We ran ωB97X-D3(BJ) on the gas-phase protolysis Cu(P(CH3)3)(acac) + N2H4 → Cu(P(CH3)3)(NH2NH) + Hacac (Hacac: acetylacetone (enol), acac: acetylacetonate) and found that its length of the newly formed Cu–N bond in the first product is 1.83 Å, its Mayer's bond order for the new copper-nitrogen bond in the first-listed product is 0.94, its Hirshfeld charge q(Cu) in the first product is 0.23 e, its new H–O bond length in the second product is 1.01 Å and its Mayer bond order of the new H-O bond in the second product is 0.86.